Computed values

Formula & Case & Theory & Result \\
\hline
[Zn(C6H5O3)(H2O)4]⁺ dissolved in water & octahedral, singlet, ligand bound by 1 carbonyl O and 1 phenolic O; ligand, in any protonation state: maltolate & B3LYP-D4/C-PCM with no outer waters & bond length from Zn to the ligand's phenolic O 2.029 Å; bond length from Zn to the ligand's carbonyl O 2.094 Å; shortest Zn–OH2 bond length 2.129 Å; longest Zn–O(aqua) distance 2.195 Å \\
aqueous [Zn(C6H5O2)(H2O)4]⁺ & octahedral, singlet, ligand bound by 1 phenolic O and 1 phenolic OH, protonated at coordinated phenolic O; ligand, in any protonation state: catecholate & B3LYP-D4/C-PCM with no outer waters & bond length from Zn to the ligand's phenolic O 1.984 Å; bond length from Zn to the ligand's phenolic OH 2.207 Å; shortest Zn–OH2 bond length 2.110 Å; longest Zn–O(aqua) distance 2.178 Å \\
aqueous [Zn(C6H4O2)(H2O)4] complex & octahedral, singlet, ligand bound by 2 phenolic O; ligand, in any protonation state: catecholate & B3LYP-D4/C-PCM with no outer waters & bond length from Zn to the ligand's phenolic O 2.015 Å; shortest Zn–OH2 bond length 2.167 Å; longest Zn–O(aqua) distance 2.252 Å \\